Simulation summary

Compound, Symmetry, System, Method, Volume [Å³/atom]
BaFe2PAs, I4mm, uniaxial strain ε = -1.5% along [100], PET-OMat-S (machine-learned potential), 19.0